Calculated properties

r2SCAN on HSE06 geometries gives the (P_Si–H_i) defect complex in zinc-blende SiGe (F-43m) (an ordered alloy, charge +1, spin 1/2, about C3v symmetry, nucleus: Ge with 1 H at 1.85 Å and 3 Si at 2.36 Å, with the most spin) (remark: this charge is never the stable one; the isotropic part lacks core polarization) an isotropic ⁷³Ge hyperfine constant of -33.1 MHz and an anisotropic ⁷³Ge hyperfine coupling constant b (A∥ = a + 2b) of -22.4 MHz.
r2SCAN + T-matrix and Boltzmann transport gives Sn_Ga in alpha-Ga2O3 (R-3c) (+1 charge state, excluding phonon scattering by free carriers, isotropic average) (remark: this method missed its lab check on dopants that give free carriers; the defect's scattering is probably a little low) a critical defect concentration for a 10% drop in κ_L at 300 K of 3e+20 per cm³.
RPBE on r2SCAN geometries predicts that an extra Ti atom in amorphous TaC (relaxed from the largest voids, mean over sites) (remark: not checked against measurements; a learned potential made the glass; the glass settled further at some sites) has a heat of solution relative to bulk Ti of -2.01 eV.
a collision-limit estimate on ωB97M(2)//PBE0-D3(BJ) predicts that the gas-phase reaction MoH4 → MoH3 + H (remark: not checked against measurements) has an upper bound on log10(k∞/s⁻¹) at 200 °C of -9.6, an upper bound on log10(k∞/s⁻¹) at 300 °C of -4.9 and an upper bound on log10(k∞/s⁻¹) at 400 °C of -1.6.
transition-state theory on rev-vdW-DF2//r2SCAN+rVV10 (no better than guessing on published processes) gives the initial uptake of tricarbonyl(trimethylenemethane)ruthenium after the inhibitor bis(dimethylamino)dimethylsilane (100 Pa; a layer with a one-molecule gap in each cell wherever it stays, which leaves SiOCH with none) on TiN(111), with a full layer of O in the places of the next N, and H on one O in three versus methylated amorphous SiO2 (a model of SiOCH), with 2.8 Si-CH3 and 1.4 OH per nm² (precursor gas at 10 Pa) (remark: this method missed its lab check on sticking probabilities; first steps on ideal surfaces, not a film's selectivity; one patch of a glass that a learned potential made; the limits are for a further step that takes 1 s or no time; the slab may have a lower form; this approach missed its lab check on selectivity; uptake on SiOCH may be too low; uptake on oxidised TiN is rough) a lower-bound estimate of the decadic logarithm of the uptake-rate ratio of oxidised TiN to SiOCH at 250 °C of -4.5, a lower-bound estimate of the decadic logarithm of the uptake-rate ratio of oxidised TiN to SiOCH at 350 °C of -5.5, an upper limit of log10 of the uptake rate on oxidized TiN over that on SiOCH at 250 °C of -2.1 and an upper limit of log10 of the uptake rate on oxidized TiN over that on SiOCH at 350 °C of 0.8.
harmonic transition-state theory on r2SCAN+rVV10//rev-vdW-DF2 predicts that CCCCC* dissociation into CCC* and C2* on the Al/Ni-terminated NiAl(110) surface (remark: the same calculation in rev-vdW-DF2 missed its lab check on barriers) has a log10 of the forward rate constant in s⁻¹ at 200 °C of -1.8, a log10 of the forward rate constant in s⁻¹ at 300 °C of 0.6, a log10 of the forward rate constant in s⁻¹ at 400 °C of 2.3 and a log10 of the reverse rate constant in s⁻¹ at 300 °C, per site at unit coverages of 1.9.
PBE0-D3(BJ)/SMD//B3LYP-D4 with 12 explicit outer waters predicts that the dissociation of [Sr(NH3)(H2O)8]²⁺ into [Sr(NH3)(OH)(H2O)5]⁺, H⁺ and 2 H2O in water (remark: the same calculation in ωB97M-V/SMD missed its lab check; the method's mean absolute error on like measurements is 2.2 log units) has a −log₁₀ K_a (T = 25 °C) of 9.7.
r2SCAN-D4//ωB97X-D3(BJ) predicts that gaseous Se(OH)(OiPr) (name: hydroxo(isopropoxo)selenium) (remark: not checked against measurements; the ion is at best metastable) has an adiabatic ionization potential of 8.00 eV.
r2SCAN+rVV10 gives HCl adsorbed on a freestanding MoS2 monolayer with one S vacancy per 16 top-layer S sites (molecularly adsorbed at 0.72 per nm²) a Q_Bader(adsorbate), net of -0.05 e and an E_vac(after adsorption) − E_vac(before adsorption) of 0.21 eV.
DD-RSH-CAM predicts that Ta_i in monoclinic HfO2 (P21/c) (remark: a lower state may be missing; this method missed its lab check on levels) has a ZPL for capture of a valence-band hole (initial charge state +3) of 3.75 eV, a relaxation energy E_rel (hole capture, initial charge +3) of 1.14 eV, a ⟨ħω⟩ (h⁺ capture, initial q = +3) of 63 meV, a HR factor S, lower limit (h⁺ capture, charge state +3) of 18.1, a classical barrier for nonradiative hole capture in charge state +3 of 1.50 eV and an emission peak energy for radiative hole capture in charge state +3 of 2.61 eV.
harmonic transition-state theory on r2SCAN+rVV10//rev-vdW-DF2 gives the reaction cyclo[CH(SiH)CHCHCHCH]* → (Cp)* + SiH* on Si-terminated ZrSi2(021) (axes c < a < b) (remark: the same calculation in rev-vdW-DF2 missed its lab check on barriers) a log10 of the forward rate constant in s⁻¹ at 200 °C of 9.9, a log10 of the forward rate constant in s⁻¹ at 300 °C of 10.7, a log10 of the forward rate constant in s⁻¹ at 400 °C of 11.2 and a log10 of the reverse rate constant in s⁻¹ at 300 °C, per site at unit coverages of 5.0.
DFT-HSE06 predicts that an O vacancy with 2 N in place of 2 O beside it near the interface of amorphous HfO2 on amorphous In2O3 (0.0 Å into the amorphous HfO2 from interface 1) (remark: one site in one model; the defect moves or rebonds away from this site; this method missed its lab check) has an isotropic 14N hyperfine splitting constant of the atom bearing the most spin density, in the +3 charge state of 19.9 MHz.
r2SCAN+rVV10 gives wurtzite Al0.75Sc0.25N with Lu on 12.5% of the cation sites (stress-free, one quasi-random Al30Sc12Lu6N48 cell, single domain) (remark: this method missed its lab check) a piezoelectric coefficient d33 of 25.9 pm/V, a piezoelectric coefficient d31 of -9.5 pm/V, a piezoelectric coefficient d15 of -2.3 pm/V and an effective piezoelectric coefficient d33,f of a clamped film along c of 13.24 pm/V.
r2SCAN+rVV10 predicts that a free-standing (001) film of 6 cation layers cut from tetragonal (P42/nmc) ZrO2 (indexed on a 3.6 × 3.6 × 5.2 Å cell, 2×1 cell, bare) (remark: not checked against measurements) has an interlayer spacing between cation layers 1 and 2 (numbered from the surface, averaged over both faces) of 2.647 Å, an interlayer spacing between cation layers 2 and 3 (numbered from the surface, averaged over both faces) of 2.628 Å and an interlayer spacing between cation layers 3 and 4 (numbered from the surface, averaged over both faces) of 2.619 Å.
HISS predicts that near-interfacial V_O in an amorphous Al2O3/SiO2 bilayer, both layers amorphous (5.2 Å from interface 1 on the amorphous Al2O3 side, bonded to 4 Al atoms, E_F at the valence-band top of amorphous Al2O3, relative to molecular O2) (remark: one site in one model; not converged with the cell's size; not checked against measurements) has a formation energy (q = -2) of 19.00 eV.
HSE06-D3(BJ)//r2SCAN+rVV10 predicts that the etch step (*Si)GeH2F + HF(g) + H2O(g) → *SiH + GeH2F2(g) + H2O(g) (HF breaking the last Ge-Si back bond, with H2O as the proton's relay) on Si(111) surface with each topmost Si atom bonded to one H atom (1.15 nm² surface cell) (remark: its k-points omit Γ, so the gap may be too wide) has an E_LUMO − E_vac of the slab (after the step, any gaseous product desorbed) of -3.45 eV.
ωB97X-D3(BJ) gives gaseous CH3Cl⁺ (doublet, cation of: chloromethane) a shortest distance from the central carbon atom to a ligand hydrogen atom of 1.091 Å, a longest center-to-ligand C–H distance of 1.118 Å, a distance between the carbon and chlorine atoms of 1.731 Å, a smallest angle between C–Cl and C–H bonds at the same C atom of 102 deg, a maximum Cl–C–H valence angle of 110 deg and a min ∠H-C-H of 108 deg.
rev-vdW-DF2 gives the reaction Mo(C6H6)* → Mo(cyclo[CCHCHCHCHCH])* + H* on Mo(110) (remark: this method missed its lab check) an activation energy from the adsorbed reactant of 0.90 eV.
DFT-r2SCAN predicts that rock-salt ZrN (Fm-3m) (geometry optimized at the r²SCAN level) has a v_F (Fermi-surface average) of 10.8 ×10⁵ m/s.
rev-vdW-DF2 on r2SCAN+rVV10 geometries predicts that one In atom on free-standing pristine graphene (remark: not checked against measurements) has a penetration barrier through the sheet from the landing site of 11.85 eV.
ωB97M-V//PBE0-D3(BJ) gives the gas-phase reaction Ge2H6 + H2O → GeH3(OH) + GeH4 (remark: not checked against measurements) a heat of reaction at 298 K (ΔH, negative if exothermic) of 11.4 kJ/mol, a reaction Gibbs free energy at 298 K and 1 bar of 11 kJ/mol, a reaction Gibbs free energy at 500 K and 1 bar of 11 kJ/mol and a reaction Gibbs free energy at 700 K and 1 bar of 11 kJ/mol.
harmonic transition-state theory on RPBE//rev-vdW-DF2 gives the reaction CNH* → CN* + H* on Si-terminated tetragonal MoSi2(112) a log10 of the forward rate constant in s⁻¹ at 200 °C of 6.9, a log10 of the forward rate constant in s⁻¹ at 300 °C of 8.3, a log10 of the forward rate constant in s⁻¹ at 400 °C of 9.2 and a log10 of the reverse rate constant in s⁻¹ at 300 °C, per site at unit coverages of -0.3.
spin-polarized r2SCAN+rVV10 on geometries relaxed without spin gives a shorted ferroelectric capacitor of (001)-oriented ZrO2 (space group Pca2_1) with SrO-terminated SrVO3(001) electrodes (8 cation planes thick, cubic perovskite SrVO3 strained to fit the film, abrupt single-domain model, polarization counted from cubic fluorite) (remark: the same calculation in HSE06 missed its lab check; the electrode is strained by up to 6.3%; sensitive to spin) an n-type Schottky barrier with polarisation pointing away from the interface of 1.80 eV, an n-type Schottky barrier with polarisation pointing towards the interface of 2.08 eV, a φ_Bp at the interface where P points from the electrode into the film of 2.60 eV and a p-type SBH (polarization into the interface) of 2.32 eV.
r2SCAN with HSE06 band edges gives Fe_i in B4 ZnO (μ_i = μ_i(pure element) for every species) (remark: a lower state may be missing; not checked against measurements) a formation energy with the Fermi level at midgap of 1.27 eV and an energetically most favorable charge state, Fermi level halfway between VBM and CBM of 2 e.
rev-vdW-DF2 on r2SCAN+rVV10 geometries predicts that the reaction Al-O + H2S → Al-SH + H-O of one molecule with one Al-O bond in Al2O3 (amorphous) (one bond selected for low E_TS, r = 1.77 Å, CN(attacked Al) = 4 O, CN(leaving O) = 3 Al, θ(Al–O–Al) = 91° and 138° relative to the bond) (remark: barely checked against measurements; a learned potential made the glass; other bonds change too; probably about 0.2 eV too low, to judge by coupled cluster on molecules; the search is unsure in glasses with a metal; the attacked bond doesn't fully break) has an E(TS) − E(free molecule) − E(empty glass) of 0.97 eV and an activation energy E_a from the lowest-energy pre-reaction state at the bond of 0.35 eV.
ωB97M-V//ωB97X-D3(BJ) gives Br⁻ formation from gas-phase IrCl2Br2⁻ by neutral loss of IrCl2Br (remark: not checked against measurements) a dissociation energy (T = 0 K) of 3.03 eV.
PBEsol on rescaled r2SCAN geometries predicts that the substitutional Al-Cl pair (both on Cu sites) in Cu (Fm-3m) (108-site supercell, 2.94 Å apart, on lattice sites 2.53 Å apart, sharing no host neighbours) (remark: the same calculation in r2SCAN missed its lab check on indium's pairs in Cu and Ag) has a binding energy E_b (positive values indicate an attractive interaction) of -0.091 eV.
HISS predicts that Au_Si in 4H-SiC (at a hexagonal (h) Si lattice site, total spin moment 3 μB in the 0 charge state and 2 μB in the -1 charge state) (remark: such values missed their lab check) has a vertical optical emission energy, conduction band to defect, charge 0 before capture of 1.56 eV, a vertical absorption energy for exciting an electron from the defect at charge -1 to the conduction band of 2.13 eV, a vertical transition energy for radiative hole capture, initial charge state -1 of 1.55 eV and a vertical hole photoionization energy of the defect in charge state 0 of 2.12 eV.
rev-vdW-DF2 gives the reaction [CH3][N]1[Si]2[N]([CH3])[C]12[CH3]* → cyclo[C(CH3)N(CH3)SiN(CH3)]* on Ir(111) (remark: this method missed its lab check; an earlier saddle may be higher; further bonds break past the saddle) an activation energy from the adsorbed reactant of 1.00 eV.
PBEsol + Boltzmann transport with a constant relaxation time gives barium copper nitride (BaCuN) (C2/c) (r2SCAN-relaxed structure, b < c < a) (remark: the same calculation in r2SCAN missed its lab check on Hall coefficients for a constant mean free path; its Fermi surface is small, so slight doping could change this greatly; it has a gap, or nearly one, in some functional, so may be no metal; so anisotropic that a polycrystal's value can lie far from the mean) an orientation-averaged normal Hall coefficient at 295 K (low field, negative for n-type conduction) of -717 ×10⁻¹⁰ m³/C.
PBEsol ΔSCF on r2SCAN+rVV10 geometries predicts that a C atom (in C8H21HfO4; bonded to 2 H, O and C; C-O 1.42 Å, C-C 1.51 Å; one of 3 alike) of reacted Hf(OEt)4 (turned into C8H21HfO4 (with H from the slab, on O)) on hydroxylated α-cristobalite SiO2(101) (single silanols, 4.9 OH/nm²) (adsorbed at a surface density of 0.61 × 10¹⁴ per cm²) (remark: not checked against measurements; other products may be lower) has a core-level C 1s binding-energy shift (relative to C bonded to 2 H, O and C in gaseous Hf(OEt)4) of -0.50 eV.
DFT-r2SCAN gives NbN (Fm-3m) (in tension along [111], other stresses relaxed) (remark: in r2SCAN the structure is unstable, or nearly so, even before it's strained) a [1-10] lateral strain at a longitudinal tensile strain of 15% of -5.4 %, a [1-10] lateral strain at a longitudinal tensile strain of 17.5% of -6.0 %, a [1-10] lateral strain at a longitudinal tensile strain of 20% of -6.5 %, a [1-10] lateral strain at a longitudinal tensile strain of 22.5% of -6.9 %, a [1-10] lateral strain at a longitudinal tensile strain of 25% of -7.3 % and a [1-10] lateral strain at a longitudinal tensile strain of 27.5% of -7.5 %.